Computed values

P incorporated on the Si sublattice in Li$_{2}$MgSi (P-43m, no. 215) (1 in 8) was studied in mBJ, where its calculated largest energy gap near the Fermi level equals 0.326 eV and its calculated occupied-unoccupied gap equals 0.000 eV.

A neutral P-on-Au antisite defect in InAuAl$_{2}$P$_{4}$ (Pmm2, no. 25) (32-atom cell) was studied in DFT-PBEsol, where its mean outward displacement of first-shell atoms from the defect site equals -0.149 Å and its maximum host-atom displacement equals 0.205 Å.

A sheet of W3S5Se (Cm) (1 layer) was studied in PBE+D3(BJ) (remark: doubtful), where its ionization potential (IP) equals 5.42 eV.

lithium iron dioxide (LiFeO$_{2}$) (I4$_{1}$/amd, no. 141) was studied in rigid-ion Morse (force field), where its V/N equals 8.4 Å³ per atom.